With r²SCAN+rVV10, we obtain for a surface In atom (bonded to 3 P, and to C of the adsorbate; 0.1 Å below the adsorbate-free surface's top heavy atom) beside reacted GaMe3 (split into C2H6Ga (on P) and CH3 (on In)) on bare InP(110) surface (surface coverage 0.68 nm⁻²) (remark: other products may be lower) a length of the shortest indium–phosphorus bond of 2.55 angstrom, a d_max(In–P) of 2.67 angstrom and an In–C bond length to the adsorbate of 2.17 angstrom.